Simulation summary

Ba₂Mg₃In₄Al in P4̄m2, Cd at the In position (site 3 of 3), 1 out of 16
functional: HSE06 hybrid DFT
ΔE_sub: 0.39 eV

hafnium diboride, (101̄1) thin film, roughly 15 Å in thickness, outermost Hf sites occupied by Ti
functional: HSE06 hybrid DFT
density of states within about 0.2 eV of the Fermi energy: 0.153 states/eV per atom

CdPSe2S in C2/m, sheet, 2 layers
functional: LDA+SOC
m_h* (harmonic average over directions): 0.546 mₑ

RuPtNiAl₃ in P4mm
functional: r2SCAN meta-GGA
heat of formation: -0.85 eV atom⁻¹

hexagonal magnesium diboride, Ru at the Mg position, 1 out of 18
functional: HSE06 hybrid DFT
density of states within about 0.4 eV of the Fermi energy: 0.190 states/eV per atom

CoNiZn₂(1 1 0) in Fm3̄m, 6.0 Å thick film
functional: vdW-DF2
density of states within about 0.2 eV of the Fermi energy: 1.014 states/eV per atom
spin polarization near E_F: -58.47 %
highest spin magnetic moment among all atomic sites: 0.888 μB

PtAgBi₂ in P3̄m1, Si at the Bi position, 1 out of 18
functional: r2SCAN meta-GGA
⟨d_NN⟩ (dopant site, 6-fold coordination): 2.563 angstrom
relative change in volume per atom: -1.863 %

scandium(III) telluride in P1̄, neutral interstitial Cu atom, 30-atom simulation cell, Te-rich chemical potentials
functional: r2SCAN meta-GGA
formation enthalpy: 0.77 eV

HfTa₃C₂As₂ in P3m1, neutral C monovacancy (next to 3 Hf and 3 Ta), 32 atoms per supercell
functional: r²SCAN+SOC
density of states within about 0.4 eV of the Fermi energy: 0.311 states/eV per atom

SrMg2PtGa in I4mm
functional: HSE06 hybrid DFT
remark: doubtful: it includes the strain energy of another functional's geometry
heat of formation: -0.60 eV atom⁻¹

La₂Cu₄Zn₃In in P4̄m2, neutral Cu monovacancy (site 3 of 3), relative to the pure elements, supercell of 30 atoms
functional: r2SCAN meta-GGA
formation enthalpy: 0.57 eV

MgCd₅Te₆ in P4̄m2, As at the Te position (site 1 of 3), 1 out of 12
functional: DFT (PBEsol)
remark: doubtful
net spin magnetisation per cell: 0.407 μB
highest spin magnetic moment among all atomic sites: 0.110 μB

MgSiPAs in Cc
functional: HSE06 hybrid DFT
calculated energy band gap: 1.86 eV

triclinic CaGe₂O₅, Mo at the Ge position (site 2 of 3), 1 out of 12
functional: DFT (PBEsol)
ΔE_sub: 0.13 eV

MnFeGe(0 1 0) in Pmmn, 3.8 Å thick film
functional: r2SCAN meta-GGA
highest spin magnetic moment among all atomic sites: 4.018 μB

Pt₂NiCu₃(0 0 1) in I4₁/amd, 11.0 Å thick film
functional: r²SCAN+rVV10
WF: 5.35 eV

Ga₇P₄As₃ in Imm2, Al at the Ga position (next to 3 As and 1 P), 1 out of 14
functional: DFT-LDA
remark: doubtful: it includes the strain energy of another functional's geometry
ΔE_sub: -0.32 eV

SnSi3C2Ge2 in P3m1, In substituting for Si (next to 3 C and 1 Ge), 1 in 12
functional: r²SCAN+SOC
density of states within about 0.4 eV of the Fermi energy: 0.075 states/eV per atom

ordered Sn₀.₅Ge₀.₅S₀.₅Se₀.₅(1 0 0) in Pmmn, 9.9 Å thick film
functional: r2SCAN meta-GGA
remark: doubtful
WF: 4.20 eV

YMn2Ge2 in I4/mmm, neutral Y vacancy, 25-atom cell
functional: HSE06 hybrid DFT
density of states within about 0.4 eV of the Fermi energy: 0.264 states/eV per atom
spin polarization near E_F: -16.94 %
net spin magnetisation per cell: 40.09 μB
highest spin magnetic moment among all atomic sites: 4.123 μB

Sc₂RuNi in Fm3̄m
functional: DFT (PBEsol)
density of states within about 0.4 eV of the Fermi energy: 0.446 states/eV per atom

ScRuGa₃ in Pm3̄m, Sn at the Ga position (14-fold site), 1 out of 18
functional: HSE06 hybrid DFT
ΔE_sub: -0.06 eV

Ta₂MnFe(1 1 0) in P4/mmm, 6.4 Å thick film
functional: r2SCAN meta-GGA
surface energy: 2.79 J/m²

Hf₃Zr₄VN₈ in R3̄m, neutral Zr monovacancy (site 2 of 2), relative to the pure elements, supercell of 32 atoms
functional: MACE-MPA-0 (machine-learned potential)
formation enthalpy: 1.93 eV